Simulation summary

Calculations on Li2In3AlGe2Sb2 (space group C2) with Meep, on r²SCAN with the gap of HSE06 yield an ER of the wire-grid polarizer (WGP) at 365 nm of 52.4 dB and a TM transmittance of the wire-grid polarizer at 365 nm of 57 %.
With Meep, on r²SCAN+rVV10 with the gap of HSE06, we obtain for MnAlSi (space group Fdd2) (remark: a lower bound) an ER of the wire-grid polarizer (WGP) at 365 nm of 67.6 dB.
With Meep, on r²SCAN with the gap of HSE06, we obtain for the silver copper oxide AgCuO3 (space group Cc) (gap: HSE06, wavelength: 365, period: 100, width: 30, height: 150) an ER of the wire-grid polarizer (WGP) at 365 nm of 35.8 dB and a TM transmittance of the wire-grid polarizer at 365 nm of 62 %.
Calculations on the silver palladium oxide Ag2Pd3O9 (space group Cmmm) (gap: HSE06, wavelength: 365, period: 100, width: 30, height: 150) with Meep, on r²SCAN yield an ER of the wire-grid polarizer (WGP) at 365 nm of 25.4 dB and a TM transmittance of the wire-grid polarizer at 365 nm of 65 %.
With Meep, on r²SCAN, we obtain for intermetallic Sc4Ru3Al (space group Im-3m) an ER of the wire-grid polarizer (WGP) at 365 nm of 36.6 dB and a TM transmittance of the wire-grid polarizer at 365 nm of 64 %.
Calculations on PrCuO3 (space group R-3c) with Meep, on r²SCAN+U with the gap of HSE06 yield an ER of the wire-grid polarizer (WGP) at 365 nm of 20.8 dB and a TM transmittance of the wire-grid polarizer at 365 nm of 64 %.
With Meep, on r²SCAN+rVV10, we obtain for Ta3W4GeSi13 (space group I4mm) an ER of the wire-grid polarizer (WGP) at 365 nm of 63.3 dB.
With an index that was given by hand, we obtain for the magnesium vanadium cobalt antimonide MgV2Co3Sb3 (space group Imm2) (gap: HSE06, wavelength: 365, period: 100, width: 30, height: 150) (remark: with an index that was given by hand) an ER of the wire-grid polarizer (WGP) at 365 nm of 56.9 dB, a TM transmittance of the wire-grid polarizer at 365 nm of 58 %, a n (film, λ = 365 nm) of 3.99 and a k (film, λ = 365 nm) of 2.63.
Calculations on Sb4Se5S (space group P2_1) with Meep, on r²SCAN+rVV10 with the gap of HSE06 yield an ER of the wire-grid polarizer (WGP) at 365 nm of 39.3 dB and a TM transmittance of the wire-grid polarizer at 365 nm of 58 %.
With Meep, on r²SCAN with the gap of HSE06, we obtain for Y3Ta3OsIr4PtSb6 (space group Pmm2) an ER of the wire-grid polarizer (WGP) at 365 nm of 58.9 dB and a TM transmittance of the wire-grid polarizer at 365 nm of 58 %.
Calculations on In3SeS3 (space group I-43m) with Meep, on r²SCAN yield an ER of the wire-grid polarizer (WGP) at 365 nm of 22.1 dB and a TM transmittance of the wire-grid polarizer at 365 nm of 69 %.
With Meep, on r²SCAN, we obtain for intermetallic W5NiIr4 (space group P4/m) an ER of the wire-grid polarizer (WGP) at 365 nm of 41.0 dB and a TM transmittance of the wire-grid polarizer at 365 nm of 65 %.
Calculations on MoRe3CN (space group P3m1) with Meep, on r²SCAN yield an ER of the wire-grid polarizer (WGP) at 365 nm of 51.2 dB and a TM transmittance of the wire-grid polarizer at 365 nm of 57 %.
With Meep, on r²SCAN+U with the gap of HSE06, we obtain for the nickel oxide Ni5O8 (space group R-3m) an ER of the wire-grid polarizer (WGP) at 365 nm of 25.8 dB and a TM transmittance of the wire-grid polarizer at 365 nm of 66 %.
Calculations on the tantalum molybdenum silicide TaMo2Si6 (space group C222) with Meep, on r²SCAN yield an ER of the wire-grid polarizer (WGP) at 365 nm of 50.3 dB and a TM transmittance of the wire-grid polarizer at 365 nm of 58 %.
With Meep, on r²SCAN, we obtain for WNiB (space group P-62m) an ER of the wire-grid polarizer (WGP) at 365 nm of 39.2 dB and a TM transmittance of the wire-grid polarizer at 365 nm of 64 %.
With Meep, on r²SCAN, we obtain for the lanthanum aluminum silicide LaAl2Si2 (space group P-3m1) an ER of the wire-grid polarizer (WGP) at 365 nm of 39.0 dB and a TM transmittance of the wire-grid polarizer at 365 nm of 63 %.
With Meep, on r²SCAN+rVV10, we obtain for Ta2W3Ge2Si8 (space group I4/mmm) an ER of the wire-grid polarizer (WGP) at 365 nm of 65.4 dB.
With Meep, on r²SCAN with the gap of HSE06, we obtain for Y2In2Te3Se (space group R3m) an ER of the wire-grid polarizer (WGP) at 365 nm of 40.8 dB and a TM transmittance of the wire-grid polarizer at 365 nm of 57 %.
With Meep, on r²SCAN, we obtain for intermetallic V2CoNi4 (space group C2/m) an ER of the wire-grid polarizer (WGP) at 365 nm of 34.5 dB and a TM transmittance of the wire-grid polarizer at 365 nm of 72 %.
With Meep, on r²SCAN, we obtain for TiW3Re4 (space group Im-3m) an ER of the wire-grid polarizer (WGP) at 365 nm of 44.6 dB and a TM transmittance of the wire-grid polarizer at 365 nm of 62 %.
With Meep, on r²SCAN, we obtain for La6Al14Sn18Ge2Sb19 (space group P-3m1) an ER of the wire-grid polarizer (WGP) at 365 nm of 56.4 dB and a TM transmittance of the wire-grid polarizer at 365 nm of 59 %.
Calculations on Ta3WSe2 (space group P4mm) (gap: HSE06, wavelength: 365, period: 100, width: 30, height: 150) with Meep, on r²SCAN yield an ER of the wire-grid polarizer (WGP) at 365 nm of 28.6 dB and a TM transmittance of the wire-grid polarizer at 365 nm of 65 %.
With Meep, on r²SCAN, we obtain for the tantalum nitride Ta3N (space group R-3c) an ER of the wire-grid polarizer (WGP) at 365 nm of 33.9 dB and a TM transmittance of the wire-grid polarizer at 365 nm of 65 %.
Calculations on Zr2TiIr3BiSb2 (space group I-4m2) (gap: G0W0, wavelength: 365, period: 100, width: 30, height: 150) with Meep, on r²SCAN with the gap of G0W0 from r²SCAN yield an ER of the wire-grid polarizer (WGP) at 365 nm of 46.1 dB and a TM transmittance of the wire-grid polarizer at 365 nm of 61 %.
Calculations on the lithium gallium aluminum silicide Li2GaAlSi2 (space group P-4m2) with Meep, on r²SCAN with the gap of HSE06 yield an ER of the wire-grid polarizer (WGP) at 365 nm of 52.1 dB and a TM transmittance of the wire-grid polarizer at 365 nm of 51 %.
Calculations on Ag3SnGe4P6 (space group Fmm2) with Meep, on r²SCAN with the gap of HSE06 yield an ER of the wire-grid polarizer (WGP) at 365 nm of 65.9 dB and a TM transmittance of the wire-grid polarizer at 365 nm of 58 %.
With Meep, on r²SCAN with the gap of HSE06, we obtain for NiSi3P4 (space group I-42m) an ER of the wire-grid polarizer (WGP) at 365 nm of 46.2 dB and a TM transmittance of the wire-grid polarizer at 365 nm of 61 %.
Calculations on Ta3Nb3V2Ir8Ge8 (space group P-4) with Meep, on r²SCAN with the gap of HSE06 (remark: a lower bound) yield an ER of the wire-grid polarizer (WGP) at 365 nm of 67.6 dB.
With Meep, on r²SCAN, we obtain for dichromium nitride (Cr2N) (space group P2_1/c) an ER of the wire-grid polarizer (WGP) at 365 nm of 32.7 dB and a TM transmittance of the wire-grid polarizer at 365 nm of 65 %.
With Meep, on r²SCAN+rVV10 with the gap of HSE06, we obtain for Ag2Pb2Te2S (space group R-3m) an ER of the wire-grid polarizer (WGP) at 365 nm of 39.9 dB and a TM transmittance of the wire-grid polarizer at 365 nm of 64 %.
With Meep, on r²SCAN, we obtain for intermetallic MgHfIr2 (space group Fm-3m) an ER of the wire-grid polarizer (WGP) at 365 nm of 21.5 dB and a TM transmittance of the wire-grid polarizer at 365 nm of 67 %.